With ωB97X-D3(BJ), we obtain for the homogeneous gas-phase addition reaction Ir(acac)(1,5-COD) + CH3OH → IrH(CH3O)(acac)(1,5-COD) (acac: acetylacetonate, cod: 1,5-cyclooctadiene) a Hirshfeld charge on the Ir in the first reactant of 0.20 e, a O-H distance (reacting bond in the second reactant) of 0.96 Å, a O-H Mayer bond order (reacting bond in the second reactant) of 0.98 and a Hirshfeld charge on the O in the second reactant of -0.26 e.